CaCrO3 [Pnma], (001) surface, 7.8 Å film; r²SCAN+rVV10 (remark: not the ground state); density of states within about 0.2 eV of the Fermi level: 0.353 states/eV per atom; spin polarisation near the Fermi level: 100 %; largest spin moment on one atom: 2.186 μB
FePtCu [Imm2], (010) surface, 9.1 Å film; HSE06; net magnetic moment: 1.23 μB per atom